When the complex formed by a Zn-for-In substitution and a Zr-for-In substitution (Zn_{In}–Zr_{In}) in bixbyite In2O3 (charge +1, spin 1/2, on the In site with 6 O at a mean 2.19 Å and the In site with 6 O at a mean 2.19 Å, about C1 symmetry, nucleus: In with 6 O at 2.12 to 2.26 Å, 2.26 Å from the atom with the most spin) is calculated with DD-PBE0 on HSE06 geometries (remark: the isotropic part lacks core polarization), the A_iso(¹¹⁵In) is -60.1 MHz and the axial hyperfine parameter b for indium-115 (with A∥ = a + 2b) is -2.29 MHz.